Calculated properties

vdW-DF-cx predicts that Mg14SiSb (space group P-6m2) has a density of states within about 0.4 eV of the Fermi level of 0.358 states/eV per atom.
r2SCAN meta-GGA gives the (010) Sr2InReO6 surface (space group P2_1/c) (8.6 Å thick layer) an ionization potential of 4.23 eV.